{"compound": "amorphous SiO2 surface with an OH density of 4.1 nm⁻²", "system": "reaction Ru(acac)2(CO)2 → Ru(acac)2(CO)* + CO (Ru(acac)2(CO)2 = bis(acetylacetonato)dicarbonylruthenium) at a full inhibitor layer of acetic acid (bound by AcOH + OH* → C2H3O2* + H2O; 3.4 per nm²), less one molecule per cell,, in-plane cell area 1.45 nm², pressure of the gas 10 Pa", "method": "transition-state theory on HSE06-D3(BJ)//r²SCAN+rVV10", "remark": "not checked against measurements; one patch of a glass that a learned potential made; the slab has a lower form; with estimated vibrations", "log10 of the rate constant of the reaction from the adsorbed state in s⁻¹ (250 °C)": -7.9}
{"compound": "amorphous HfO2 surface with an OH density of 6.7 nm⁻²", "system": "reaction O-H* + HfCp(NMe2)3 → O-Hf(C5H5)(NMe2)2* + HNMe2 (HfCp(NMe2)3 = (cyclopentadienyl)tris(dimethylamido)hafnium) at a full inhibitor layer of isopropanol (bound by iPrOH + OH* → C3H7O* + H2O; 5.0 per nm²), less one molecule per cell,, in-plane cell area 1.19 nm², pressure of the gas 10 Pa", "method": "transition-state theory on optB88-vdW//r²SCAN+rVV10", "remark": "not checked against measurements; from a constrained structure, not a true saddle; one patch of a glass that a learned potential made; with estimated vibrations", "log10 of the rate constant of the reaction from the adsorbed state in s⁻¹ (250 °C)": -32.9}
{"compound": "Cu (111), bare", "system": "reaction Co(CO)3(NO) → Co(CO)3* + NO*, in-plane cell area 0.88 nm², pressure of the gas 10 Pa", "method": "transition-state theory on rev-vdW-DF2//r²SCAN+rVV10", "remark": "this method missed its lab check on sticking probabilities; a structure isn't fully relaxed; with estimated vibrations", "log10 of the rate constant of the reaction from the adsorbed state in s⁻¹ (250 °C)": 10.8}
{"compound": "amorphous Si3N4 with 4.3 NH2 and 4.3 NH per nm²", "system": "reaction NH2* + iPrOH → OiPr* + NH3 (iPrOH = isopropanol), 1.16 nm² cell, gas at 10 Pa", "method": "transition-state theory on rev-vdW-DF2//r²SCAN+rVV10", "remark": "this method missed its lab check on sticking probabilities; its edge-sharing tetrahedra may be unusually reactive; one patch of a glass that a learned potential made; the slab has a lower form; with estimated vibrations", "log10 of the rate constant of the reaction from the adsorbed state in s⁻¹ (250 °C)": -1.8}
{"compound": "amorphous Al2O3 surface with an OH density of 7.2 nm⁻²", "system": "reaction HfI4 → HfI3* + I*, in-plane cell area 1.11 nm², pressure of the gas 10 Pa", "method": "transition-state theory on HSE06-D3(BJ)//r²SCAN+rVV10", "remark": "r2SCAN+rVV10 missed its lab check on sticking probabilities; includes a surface proton's move; one patch of a glass that a learned potential made; other bonds change too; the slab has a lower form", "log10 of the rate constant of the reaction from the adsorbed state in s⁻¹ (250 °C)": 9.9}
{"compound": "Ru (0001), bare", "system": "reaction BuPO3H2 → C4H10O3P* + H* (by C-H scission; BuPO3H2 = butylphosphonic acid), in-plane cell area 1.01 nm², pressure of the gas 10 Pa", "method": "transition-state theory on rev-vdW-DF2//r²SCAN+rVV10", "remark": "this method missed its lab check on sticking probabilities; crowded by its periodic images; with estimated vibrations", "log10 of the rate constant of the reaction from the adsorbed state in s⁻¹ (250 °C)": 7.3}
{"compound": "amorphous WO3 with 4.1 × 10¹⁴ OH/cm² (model of W native oxide)", "system": "reaction MoCl5 → MoCl4* + Cl* at a full inhibitor layer of bis(dimethylamino)dimethylsilane (bound by SiMe2(NMe2)2 + 2 H* → SiC4H13N* + C2H7N; 2.0 per nm²), in-plane cell area 1.46 nm², pressure of the gas 10 Pa", "method": "transition-state theory on HSE06-D3(BJ)//r²SCAN+rVV10", "remark": "not checked against measurements; from a constrained structure, not a true saddle; one patch of a glass that a learned potential made; the reference layer relaxed to a lower form; with estimated vibrations", "log10 of the rate constant of the reaction from the adsorbed state in s⁻¹ (400 °C)": 9.4}
{"compound": "model ruthenium native oxide, disordered RuO2 on Ru(0001), OH density 3.8 per nm²", "system": "reaction Hacac → acac* + H* (by O-H scission; Hacac = acetylacetone (enol)), in-plane cell area 1.57 nm², pressure of the gas 10 Pa", "method": "transition-state theory on rev-vdW-DF2//r²SCAN+rVV10", "remark": "this method missed its lab check on sticking probabilities; a lower path may exist; its electronic state is in doubt; one patch of a glass that a learned potential made", "log10 of the rate constant of the reaction from the adsorbed state in s⁻¹ (250 °C)": 9.5}
{"compound": "amorphous Si2N2O with 1.7 NH2, 3.4 OH and 3.4 NH per nm²", "system": "reaction N-H* + MoF6 → N-MoF5* + HF, 1.18 nm² cell, gas at 10 Pa", "method": "transition-state theory on rev-vdW-DF2//r²SCAN+rVV10", "remark": "this method missed its lab check on sticking probabilities; includes a surface proton's move; its edge-sharing tetrahedra may be unusually reactive; one patch of a glass that a learned potential made; the slab has a lower form; with estimated vibrations", "log10 of the rate constant of the reaction from the adsorbed state in s⁻¹ (250 °C)": 3.5}
{"compound": "bare W(110)", "system": "reaction HfCp(NMe2)3 → Hf(C5H5)(NMe2)2* + NMe2* (HfCp(NMe2)3 = (cyclopentadienyl)tris(dimethylamido)hafnium) at a full inhibitor layer of trimethylamine (bound by NMe3 → C3H8N* + ½ H2; 3.4 per nm²), less one molecule per cell,, 1.48 nm² cell, gas at 10 Pa", "method": "transition-state theory on rev-vdW-DF2//r²SCAN+rVV10", "remark": "not checked against measurements; from a constrained structure, not a true saddle; the inhibitors move aside, over an unknown barrier; with estimated vibrations", "log10 of the rate constant of the reaction from the adsorbed state in s⁻¹ (250 °C)": -23.5}
{"compound": "OH-covered Cu2O(100) (5.6 bridging OH per nm²), a model for native Cu oxide", "system": "reaction O-H* + RuO4 → O* and (RuO4·H)*, in-plane cell area 1.43 nm², pressure of the gas 10 Pa", "method": "transition-state theory on rev-vdW-DF2//r²SCAN+rVV10", "remark": "this method missed its lab check on sticking probabilities; an electron probably moves on adsorption; its electronic state is in doubt", "log10 of the rate constant of the reaction from the adsorbed state in s⁻¹ (250 °C)": 6.5}
{"compound": "amorphous TiO2 with 4.1 OH per nm²", "system": "reaction O-[C6H11]* + MoO2Cl2 → O-MoOCl2(O[C6H11])* at a full inhibitor layer of 3-hexyne (bound by hexyne + H* → C6H11*; 2.7 per nm²), less one molecule per cell,, 1.46 nm² cell, gas at 10 Pa", "method": "transition-state theory on HSE06-D3(BJ)//r²SCAN+rVV10", "remark": "not checked against measurements; one patch of a glass that a learned potential made; with estimated vibrations", "log10 of the rate constant of the reaction from the adsorbed state in s⁻¹ (400 °C)": 1.3}
{"compound": "bare TiN(100)", "system": "reaction [C4H7O]* + HfCl4 → Cl* + [C4H7O]HfCl3* at a full inhibitor layer of butanal (bound by butanal → C4H7O* + ½ H2; 5.6 per nm²), less one molecule per cell,, 1.78 nm² cell, gas at 10 Pa", "method": "transition-state theory on optB88-vdW//r²SCAN+rVV10", "remark": "not checked against measurements; from a constrained structure, not a true saddle; the rate leaves out the wait in a deeper state, so may be far too fast; the top may be a constrained point on the way into the layer; with estimated vibrations", "log10 of the rate constant of the reaction from the adsorbed state in s⁻¹ (250 °C)": 10.6}
{"compound": "amorphous MoO3 with an OH density of 4.1 nm⁻², as a model of native Mo oxide", "system": "reaction Hf(NMe2)4 → Hf(NMe2)3* + NMe2* (Hf(NMe2)4 = tetrakis(dimethylamido)hafnium) at a full inhibitor layer of (dimethylamino)trimethylsilane (bound by SiMe3(NMe2) + H* → SiC3H9* + C2H7N; 2.7 per nm²), less one molecule per cell,, in-plane cell area 1.46 nm², pressure of the gas 10 Pa", "method": "transition-state theory on HSE06-D3(BJ)//r²SCAN+rVV10", "remark": "not checked against measurements; from a constrained structure, not a true saddle; one patch of a glass that a learned potential made; with estimated vibrations", "log10 of the rate constant of the reaction from the adsorbed state in s⁻¹ (250 °C)": -4.9}
{"compound": "hydroxylated monoclinic ZrO2(-111), with 4.5 bridging OH per nm²", "system": "reaction [C5H7O2]* + Ru(EtCp)2 → EtCp* + [C5H7O2]Ru(EtCp)* (Ru(EtCp)2 = bis(ethylcyclopentadienyl)ruthenium) at a full inhibitor layer of acetylacetone (enol) (bound by Hacac + OH* → C5H7O2* + H2O; 3.0 per nm²), 1.33 nm² cell, gas at 10 Pa", "method": "transition-state theory on HSE06-D3(BJ)//r²SCAN+rVV10", "remark": "not checked against measurements; from a constrained structure, not a true saddle; with estimated vibrations", "log10 of the rate constant of the reaction from the adsorbed state in s⁻¹ (250 °C)": -47.6}